We ran G0W0@r²SCAN + r²SCAN relaxation energies on H incorporated on the P sublattice in InAlP2 (P-4m2) (remark: a charge may not be stable; not converged with the cell's size; not checked against measurements) and found that its (-/2-) CTL above the VBM is 2.14 eV.